Calculated properties

| Crystal | Case | Functional | Remark | Result |
|---|---|---|---|---|
| bare Si(100), with buckled dimers (p(2×2)) | reaction N2H4 → NHNH2* + H* (dissociative adsorption), calculated in a cell of 1.18 square nanometers | rev-vdW-DF2//r2SCAN+rVV10 | not checked against measurements | energy change on reactant adsorption (adsorbed minus separated) -1.69 eV; energy of reaction from isolated reactants to product -1.99 eV; reaction energy (from the separated reactants to the product, at the best site found) -2.50 eV |
| a-SiO2 (1.4 free OH nm⁻²) | etch step (*O)3Si(OH) + HF(g) → (*O)2SiF(OH) + *OH (HF breaking the Si-O back bond), Si center with Si-O distances of 1.62, 1.64, 1.64 and 1.66 Å before reaction, 1.64 Å bond cleaved, 1.45 nm² simulation cell | HSE06-D3(BJ)//r2SCAN+rVV10 | not checked against measurements; a lower adsorbed state, with the proton already passed, may exist; one patch of a glass that a learned potential made; one site of one small amorphous model; the surface is metastable, as it has a lower form | energy change on adsorption of the intact reactant (negative if bound) -0.58 eV |